DFT results

According to rVV10, Ta2MnF12 in No. 2 (remark: doubtful) has an average electron effective mass of 3.34 mₑ.

According to GW (G₀W₀@PBE), the (100) face of MgK2GeS4 in No. 5 (3.5 Å thick film) has a calculated Eg^dir of 4.812 eV.

According to DD-r²SCANH, a selenium dopant on a silicon site (Se_Si) in antifluorite magnesium silicide (site fraction 1/16) has a calculated largest gap near EF of 0.358 eV and a maximum local spin moment of 0.000 μ_B. When undoped Mg2Si (antifluorite, Fm-3m) is measured, the band gap is 0.77 eV (0 K, indirect).

At the HSE06 hybrid DFT level, the (110) face of NiCo4Ru in No. 38 (4.3 Å thick film) shows a total magnetic moment per atom of 1.8 Bohr magnetons per atom.

At the DFT (PBEsol) level, Ru2CaS5O in No. 8 shows a mean bond length at the O site for 2-fold coordination of 2.020 Å and a mean bond length at the S site for 2-fold coordination of 2.278 Å.

According to DFT (PBEsol), the (001) face of CuNi in No. 141 (15.7 Å thick film) has a mean NN distance of 2.451 Å, a slab thickness between the outermost nuclei of 13.95 Å and a minimum nearest-neighbour distance of 2.403 Å.

At the r2SCAN meta-GGA level, Ni6Zn8Ga in R-3 shows a near-Fermi-level density of states (DOS, window half-width ≈ 0.4 eV) of 0.498 states/eV per atom.

According to optPBE-vdW, a neutral vacancy on the gallium sublattice (V_Ga) in Ga2Ni2LaMg in No. 164 (supercell size: 24 atoms, reference: pure elements) (remark: doubtful: it includes the strain energy of another functional's geometry) has an energy of formation of 2.0 eV.